DFT results

With TASK, we obtain for N on Si's site near the interface of pseudomorphic Si0.75Ge0.25 on Si(001) (7.9 Å into the Si0.75Ge0.25 from interface 1, at a site bonded to 1 Ge + 3 Si) (remark: one site in one model; shallow levels aren't counted) a q(E$_{F}$ = E$_{VBM}$), Si$_{0.75}$Ge$_{0.25}$ of 0.00 e and a q (E$_{F}$ at Si$_{0.75}$Ge$_{0.25}$ CBM) of -1 e.